Simulation summary

| formula | space group | system | functional | (+1/0) level relative to the valence band maximum [eV] | donor ionization energy (+1/0) [eV] |
|---|---|---|---|---|---|
| BiI5Sr4 | C2/m, no. 12 | Te substituting for Bi | r²SCAN+rVV10 with HSE06 band edges | 1.88 | 0.11 |
| ZnGa2GeN4 | I-42m | O on N's site | hybrid DFT (HSE06) | 2.96 | 0.03 |